DFT results

Crystal; Space group; Case; Method; Result
Ti₈Ge; I4/mmm, tetragonal; +2% strain along [110], no Poisson relaxation; r2SCAN meta-GGA; "mean distance to the nearest neighbour 2.842 Å; shortest distance from Ge to its first shell of neighbours 2.825 Å; longest distance from Ge to its first shell of neighbours 2.934 Å"
SrMg₂Ta₂O₈; R3m, rhombohedral; with the lattice vectors of SrMg₂V₂O₈; HSE06 hybrid DFT; "mean distance to the nearest neighbour 1.870 Å; mean distance from the Ta site to its 4 nearest neighbours 1.826 Å"
Hg₃Mg₅S₇Se; P3m1, trigonal; +2% equibiaxial strain in (0001), other strain components zero; r2SCAN meta-GGA; "mean distance to the nearest neighbour 2.508 Å; shortest distance from Se to its first shell of neighbours 2.562 Å; longest distance from Se to its first shell of neighbours 2.703 Å"
InAlS3; P63/mmc; +2% biaxial strain in the (10-10) plane, other dimensions held; DFT (PBEsol); "mean distance to the nearest neighbour 2.446 Å; shortest distance from S to its first shell of neighbours 2.289 Å; longest distance from S to its first shell of neighbours 2.689 Å"
ZrMoSn₂S₈; C2/m, monoclinic; +2.4% strain along [100], no Poisson relaxation; r2SCAN meta-GGA; "mean distance to the nearest neighbour 2.499 Å; shortest distance from Mo to its first shell of neighbours 2.434 Å; longest distance from Mo to its first shell of neighbours 2.440 Å"
PbSn2CdTe4; Pmm2; on the lattice of PbSn2ZnTe4; r2SCAN meta-GGA; "mean distance to the nearest neighbour 3.097 Å; mean distance from the Cd site to its 2 nearest neighbours 2.993 Å"
W2Ir3Co3; P-6m2; +1.5% biaxial strain in the (11-20) plane, other dimensions held; DFT (PBEsol); "mean distance to the nearest neighbour 2.622 Å; shortest distance from Ir to its first shell of neighbours 2.611 Å; longest distance from Ir to its first shell of neighbours 2.777 Å"
Ir₃Si; I4/mcm, tetragonal; -3% equibiaxial strain in (110), other strain components zero; r2SCAN meta-GGA; "mean distance to the nearest neighbour 2.423 Å; shortest distance from Ir to its first shell of neighbours 2.367 Å; longest distance from Ir to its first shell of neighbours 3.041 Å"
SrAl₂ZrO₆; R32, rhombohedral; with the lattice vectors of BaAl₂ZrO₆; r2SCAN meta-GGA; "mean distance to the nearest neighbour 1.991 Å; mean distance from the Sr site to its 12 nearest neighbours 2.708 Å"
Nb₃Ni₂; P6₃/mmc, hexagonal; with the lattice vectors of Nb₃Pt₂; r2SCAN meta-GGA; "mean distance to the nearest neighbour 2.614 Å; mean distance from the Ni site to its 8 nearest neighbours 2.695 Å"
Cr3C2; Cmcm; +3% biaxial strain in the (001) plane, other dimensions held; r2SCAN meta-GGA; "mean distance to the nearest neighbour 1.984 Å; shortest distance from Cr to its first shell of neighbours 1.951 Å; longest distance from Cr to its first shell of neighbours 2.201 Å"
Mn₅CuGe₂; Amm2, orthorhombic; -3% strain along [010], no Poisson relaxation; r2SCAN meta-GGA; "mean distance to the nearest neighbour 2.590 Å; shortest distance from Ge to its first shell of neighbours 2.586 Å; longest distance from Ge to its first shell of neighbours 2.686 Å"